Calculated properties

Q: What does DD-PBE0 on HSE06 geometries give for aluminum substituting for zinc adjacent to copper substituting for zinc in ZnO (zinc monoxide) (charge +1, spin 1/2, about Cs symmetry, nucleus: Zn with 4 O at 1.96 to 1.97 Å, 3.28 Å from the atom with the most spin, mean of 2 alike) (remark: the isotropic part lacks core polarization)?
A: The isotropic hyperfine coupling constant of ⁶⁷Zn is -1.28 MHz and the axial hyperfine parameter b(⁶⁷Zn) (where A∥ = a + 2b) is 0.18 MHz.

Q: What does r2SCAN on HSE06 geometries give for nitrogen substituting for oxygen adjacent to the indium vacancy in InGaZnO4 (indium gallium zinc oxide) [P2/m, no. 10] (Ga and Zn ordered in rows, charge -1, spin 1/2, on the In site with 6 O at a mean 2.19 Å and the O site with 1 Ga and 3 In at a mean 2.15 Å, about C1 symmetry, nucleus: Zn with 4 O at 1.93 to 2.10 Å, 2.92 Å from the atom with the most spin) (remark: this charge is never the stable one; the isotropic part lacks core polarization)?
A: The isotropic hyperfine coupling constant of ⁶⁷Zn is -2.03 MHz and the axial hyperfine parameter b(⁶⁷Zn) (where A∥ = a + 2b) is 0.35 MHz.

Q: What does DD-PBE0 on HSE06 geometries give for zinc substituting for tin adjacent to zinc substituting for tin in rutile tin(IV) oxide (charge -3, spin 1/2, about Cs symmetry, nucleus: Zn with 6 O at 2.01 to 2.15 Å, part of the defect, 2.15 Å from the atom with the most spin) (remark: the isotropic part lacks core polarization)?
A: The isotropic hyperfine coupling constant of ⁶⁷Zn is -8.39 MHz and the axial hyperfine parameter b(⁶⁷Zn) (where A∥ = a + 2b) is -0.44 MHz.

Q: What does DD-PBE0 on HSE06 geometries give for Zn on Al's site next to interstitial H in alpha-Al2O3 [R-3c] (charge +1, spin 1/2, about C1 symmetry, nucleus: Zn with 4 O at 1.83 to 2.23 Å and 1 H at 2.03 Å, part of the defect, 2.59 Å from the atom with the most spin) (remark: the isotropic part lacks core polarization)?
A: The isotropic hyperfine coupling constant of ⁶⁷Zn is -8.65 MHz and the axial hyperfine parameter b(⁶⁷Zn) (where A∥ = a + 2b) is 1.07 MHz.